LAK on r2SCAN geometries gives a Zn atom (bonded to 5 O; 2.86 Å from the defect) at interstitial H (charge +1; as a hydroxyl; nearest metals Ga at 2.4 Å, Ga at 2.6 Å, Zn at 2.6 Å, Zn at 2.9 Å and Ga at 3.0 Å) in a-InGaZnO4 at a low density of 5.53 g/cm³ (remark: such values missed their lab check; a learned potential made the glass) a quadrupole coupling C_Q of ⁶⁷Zn of -10.6 MHz. rev-vdW-DF2 with HSE06 band edges gives Sc on Si's site in α-quartz SiO2 (P3221) (with the pure elements as reservoirs) (remark: not converged with the cell's size; not checked against measurements) a formation energy with Fermi level in mid gap of 0.07 eV and a most stable charge with Fermi level in mid gap of -1 e. ωB97M-V//r2SCAN+rVV10 with a CCSD(T) cluster correction gives the etch step (*Si)SiCl3 + HF(g) → *SiH + SiCl3F(g) (HF breaking the last Si-Si back bond) on Si(111):H with one H per top Si (1.15 nm² surface cell) (remark: r2SCAN+rVV10 missed its lab check on barriers) an activation barrier (from the adsorbed state) of 2.20 eV, a transition-state energy (relative to the separated reactants) of 2.03 eV and a reverse barrier (from the adsorbed products) of 3.15 eV. r2SCAN+rVV10 gives a surface Hf atom (bonded to 6 O; 0.8 Å below the adsorbate-free surface's top heavy atom) beside reacted HF (split into F (on Hf) and H (on O)) on clean (001)-oriented monoclinic HfO2 surface (areal coverage of 0.95 per square nanometer) (remark: the surface is metastable, as it has a lower form; other products may be lower) a shortest bond length Hf-O of 2.04 Å and a longest bond length Hf-O of 2.23 Å. transition-state theory on r2SCAN+rVV10 predicts that the reaction O-H* + Hf(NMe2)4 → O-Hf(NMe2)3* + HNMe2 (Hf(NMe2)4 = tetrakis(dimethylamido)hafnium) at a full inhibitor layer of butylphosphonic acid (bound by BuPO3H2 + OH* → PC4H10O3* + H2O; 4.5 per nm²), less one molecule per cell, on hydroxylated m-ZrO2(-111) surface (4.5 bridging OH/nm²) (10 Pa gas pressure, 1.33 nm² cell) (remark: not checked against measurements; a higher saddle may lie on the way; an unconfirmed saddle; the reference layer relaxed to a lower form; with estimated vibrations) has a log10 of the prefactor of the reaction from the adsorbed state in s⁻¹ (250 °C) of 7.1 and a log10 of the rate constant of the reaction from the adsorbed state in s⁻¹ (250 °C) of -8.4. r2SCAN+rVV10//rev-vdW-DF2 gives CH3NH(ads) → CH3N(ads) + H(ads) on the Ru(10-11) surface (remark: the same calculation in rev-vdW-DF2 missed its lab check) an activation barrier from the adsorbed reactant of 0.74 eV.